Calculated properties

WN in Pm-3m, H trapped at a vacancy of N; r2SCAN+rVV10 on rescaled r2SCAN geometries (remark: not checked against measurements); log10 of the vacancy-to-host-atom ratio at which half of the hydrogen is trapped at 100 °C: -15.7; log10 of the vacancy-to-host-atom ratio at which half of the hydrogen is trapped at 400 °C: -9.0; log10 of the vacancy-to-host-atom ratio at which half of the hydrogen is trapped at 800 °C: -5.9
Fe in Im-3m, H trapped at a vacancy, ferromagnetic; PBEsol on rescaled RPBE geometries (remark: not checked against measurements); log10 of the vacancy-to-host-atom ratio at which half of the hydrogen is trapped at 100 °C: -11.2; log10 of the vacancy-to-host-atom ratio at which half of the hydrogen is trapped at 400 °C: -6.4; log10 of the vacancy-to-host-atom ratio at which half of the hydrogen is trapped at 800 °C: -4.3
titanium disilicide in Fddd, hydrogen trapped by the titanium vacancy; DFT-r2SCAN (remark: not checked against measurements); log10 of the vacancy-to-host-atom ratio at which half of the hydrogen is trapped at 100 °C: -4.4; log10 of the vacancy-to-host-atom ratio at which half of the hydrogen is trapped at 400 °C: -2.7; log10 of the vacancy-to-host-atom ratio at which half of the hydrogen is trapped at 800 °C: -1.9
molybdenum in Im-3m, vacancy-trapped hydrogen; RPBE on rescaled r2SCAN geometries (remark: not checked against measurements); log10 of the vacancy-to-host-atom ratio at which half of the hydrogen is trapped at 100 °C: -15.0; log10 of the vacancy-to-host-atom ratio at which half of the hydrogen is trapped at 400 °C: -8.7; log10 of the vacancy-to-host-atom ratio at which half of the hydrogen is trapped at 800 °C: -5.9
iridium(IV) oxide in P4_2/mnm, hydrogen trapped by the iridium vacancy; PBEsol on rescaled r2SCAN geometries (remark: not checked against measurements); log10 of the vacancy-to-host-atom ratio at which half of the hydrogen is trapped at 100 °C: -25.8; log10 of the vacancy-to-host-atom ratio at which half of the hydrogen is trapped at 400 °C: -14.7; log10 of the vacancy-to-host-atom ratio at which half of the hydrogen is trapped at 800 °C: -9.5
Ti2AlN in P6_3/mmc, hydrogen trapped by the nitrogen vacancy; r2SCAN+rVV10 on rescaled r2SCAN geometries (remark: not checked against measurements); log10 of the vacancy-to-host-atom ratio at which half of the hydrogen is trapped at 100 °C: -13.5; log10 of the vacancy-to-host-atom ratio at which half of the hydrogen is trapped at 400 °C: -7.5; log10 of the vacancy-to-host-atom ratio at which half of the hydrogen is trapped at 800 °C: -4.8
titanium monoaluminide in P4/mmm, hydrogen trapped by the aluminum vacancy; PBEsol on rescaled r2SCAN geometries (remark: not checked against measurements; run without spin, though r2SCAN would give the crystal moments); log10 of the vacancy-to-host-atom ratio at which half of the hydrogen is trapped at 100 °C: -8.8; log10 of the vacancy-to-host-atom ratio at which half of the hydrogen is trapped at 400 °C: -5.1; log10 of the vacancy-to-host-atom ratio at which half of the hydrogen is trapped at 800 °C: -3.4
dititanium nitride in P4_2/mnm, hydrogen trapped by the titanium vacancy; DFT-r2SCAN (remark: not checked against measurements); log10 of the vacancy-to-host-atom ratio at which half of the hydrogen is trapped at 100 °C: -5.9; log10 of the vacancy-to-host-atom ratio at which half of the hydrogen is trapped at 400 °C: -3.5; log10 of the vacancy-to-host-atom ratio at which half of the hydrogen is trapped at 800 °C: -2.4
tantalum(III) nitride in P-62m, hydrogen trapped by the nitrogen vacancy; RPBE on rescaled r2SCAN geometries (remark: not checked against measurements); log10 of the vacancy-to-host-atom ratio at which half of the hydrogen is trapped at 100 °C: -11.3; log10 of the vacancy-to-host-atom ratio at which half of the hydrogen is trapped at 400 °C: -6.7; log10 of the vacancy-to-host-atom ratio at which half of the hydrogen is trapped at 800 °C: -4.5
Ti2AlC in P6_3/mmc, hydrogen trapped by the titanium vacancy; DFT-r2SCAN (remark: not checked against measurements; the lone vacancy reconstructs, with one Al atom moved from its own site to a site of Ti); log10 of the vacancy-to-host-atom ratio at which half of the hydrogen is trapped at 100 °C: -11.7; log10 of the vacancy-to-host-atom ratio at which half of the hydrogen is trapped at 400 °C: -6.6; log10 of the vacancy-to-host-atom ratio at which half of the hydrogen is trapped at 800 °C: -4.1
platinum dialuminide in Fm-3m, hydrogen trapped by the aluminum vacancy; RPBE on rescaled r2SCAN geometries (remark: not checked against measurements); log10 of the vacancy-to-host-atom ratio at which half of the hydrogen is trapped at 100 °C: -7.6; log10 of the vacancy-to-host-atom ratio at which half of the hydrogen is trapped at 400 °C: -4.4; log10 of the vacancy-to-host-atom ratio at which half of the hydrogen is trapped at 800 °C: -3.0
trinickel aluminide in Pm-3m, hydrogen trapped by the nickel vacancy; RPBE on rescaled r2SCAN geometries (remark: not checked against measurements; run without spin, though r2SCAN would give the crystal moments); log10 of the vacancy-to-host-atom ratio at which half of the hydrogen is trapped at 100 °C: -3.8; log10 of the vacancy-to-host-atom ratio at which half of the hydrogen is trapped at 400 °C: -2.5; log10 of the vacancy-to-host-atom ratio at which half of the hydrogen is trapped at 800 °C: -1.9
palladium in Fm-3m, vacancy-trapped hydrogen; r2SCAN+rVV10 on rescaled r2SCAN geometries (remark: not checked against measurements; run without spin, though r2SCAN would give the crystal moments); log10 of the vacancy-to-host-atom ratio at which half of the hydrogen is trapped at 100 °C: -2.3; log10 of the vacancy-to-host-atom ratio at which half of the hydrogen is trapped at 400 °C: -1.1; log10 of the vacancy-to-host-atom ratio at which half of the hydrogen is trapped at 800 °C: -0.5
Rh in Fm-3m, H trapped at a vacancy; DFT-r2SCAN (remark: not checked against measurements); log10 of the vacancy-to-host-atom ratio at which half of the hydrogen is trapped at 100 °C: -6.8; log10 of the vacancy-to-host-atom ratio at which half of the hydrogen is trapped at 400 °C: -4.1; log10 of the vacancy-to-host-atom ratio at which half of the hydrogen is trapped at 800 °C: -2.8
IrSi in Pnma, H trapped at a vacancy of Si; PBEsol on rescaled r2SCAN geometries (remark: not checked against measurements); log10 of the vacancy-to-host-atom ratio at which half of the hydrogen is trapped at 100 °C: -14.6; log10 of the vacancy-to-host-atom ratio at which half of the hydrogen is trapped at 400 °C: -8.0; log10 of the vacancy-to-host-atom ratio at which half of the hydrogen is trapped at 800 °C: -4.9
VSi2 in P6222, H trapped at a vacancy of V; PBEsol on rescaled r2SCAN geometries (remark: not checked against measurements); log10 of the vacancy-to-host-atom ratio at which half of the hydrogen is trapped at 100 °C: -7.2; log10 of the vacancy-to-host-atom ratio at which half of the hydrogen is trapped at 400 °C: -4.4; log10 of the vacancy-to-host-atom ratio at which half of the hydrogen is trapped at 800 °C: -3.1